Computed values

Within r2SCAN, Hf2TaOs [Fm-3m] is found to have a modulus of rigidity of 75 GPa and a Young's modulus of 197 GPa. Within r2SCAN+rVV10, CaNaSb [P-62m] is found to have a modulus of rigidity of 26 GPa and a Young's modulus of 63 GPa. Within r2SCAN+rVV10, Pa<sub>2</sub>GeO<sub>6</sub> [Cc] is found to have a modulus of rigidity of 48 GPa and a Young's modulus of 121 GPa. Within r2SCAN+rVV10, Rh<sub>4</sub>CsGe<sub>3</sub> [P4/mmm] is found to have a modulus of rigidity of 34 GPa and a Young's modulus of 86 GPa. Within r2SCAN, niobium(IV) oxide [P2<sub>1</sub>/c] is found to have a modulus of rigidity of 97 GPa. Experiment gives NbO2 (tetragonal, I41/a) a shear modulus of 97.7 GPa (298 K, Hill average from single-crystal constants, ultrasonic pulse). Within r2SCAN, W2Fe7Ga3 [Immm] is found to have a modulus of rigidity of 86 GPa and a Young's modulus of 220 GPa. CsTaWN4 [P63] was studied in r2SCAN+rVV10, where its modulus of rigidity equals 29 GPa and its Young's modulus equals 71 GPa. NaSbTe<sub>2</sub> [R-3m] was studied in r2SCAN+rVV10, where its modulus of rigidity equals 20 GPa and its Young's modulus equals 51 GPa. ZrTmLiSe<sub>4</sub> [P4<sub>1</sub>22] was studied in r2SCAN+rVV10, where its modulus of rigidity equals 20 GPa and its Young's modulus equals 54 GPa. Within r2SCAN, TiGaTe [P4/nmm] is found to have a modulus of rigidity of 59 GPa and a Young's modulus of 142 GPa. Within r2SCAN, AlOsRu<sub>6</sub>Zr<sub>6</sub> [R-3] is found to have a modulus of rigidity of 97 GPa and a Young's modulus of 249 GPa. Within r2SCAN, Ni<sub>2</sub>Si<sub>3</sub> [P6<sub>3</sub>/mmc] is found to have a modulus of rigidity of 72 GPa and a Young's modulus of 189 GPa. Within r2SCAN+U, Mo<sub>2</sub>CrNaO<sub>8</sub> [C2/c] is found to have a modulus of rigidity of 23 GPa and a Young's modulus of 57 GPa. ZnBeSi<sub>2</sub>As<sub>4</sub> [P-42c] was studied in r2SCAN, where its modulus of rigidity equals 56 GPa and its Young's modulus equals 136 GPa. Within r2SCAN+rVV10, ordered MgSn<sub>0.5</sub>Si<sub>0.5</sub>P<sub>2</sub> [Pc] is found to have a modulus of rigidity of 32 GPa and a Young's modulus of 85 GPa. Within PBEsol, zirconium monoarsenide [R3m] is found to have a modulus of rigidity of 70 GPa and a Young's modulus of 178 GPa.